crystal & symmetry & functional & remark & result \\
\hline
AgGaTeS & Cc & r²SCAN+rVV10 & without LO-TO splitting & top optical phonon 335 cm⁻¹ \\
RbPd2F5 & Imma & r²SCAN & - & rms displacement at 298 K (F, a) 0.155 Å; rms displacement at 298 K (F, b) 0.144 Å; rms displacement at 298 K (F, c) 0.157 Å \\